First-principles data

compound; case; method; remark; result
the reaction CHCHCHC* → CCHCHC* + H* on Si-terminated C54-TiSi2(111); -; RPBE//rev-vdW-DF2; the surface itself rearranges; activation energy (Ea) relative to the adsorbed reactant state 1.14 eV
reaction Al(acac)(CH3)2* → Al(acac)(CH3)* + CH3* on Rh(211); acac: acetylacetonate; optB88-vdW//rev-vdW-DF2; "the same calculation in rev-vdW-DF2 missed its lab check; an earlier saddle may be higher; the top lies below the separated reactants or products"; "activation energy (Ea) relative to the adsorbed reactant state -0.01 eV; energy of the activated complex relative to the reactant in the gas phase -2.17 eV"
bond scission of adsorbed CH3NHCH that gives CH3NHC* and H* on tungsten (110); -; RPBE//rev-vdW-DF2; -; activation energy (Ea) relative to the adsorbed reactant state 0.30 eV
the reaction BC* → B* + C* on Al/Sc-terminated Al3Sc(111); -; RPBE//rev-vdW-DF2; -; activation energy (Ea) relative to the adsorbed reactant state 1.13 eV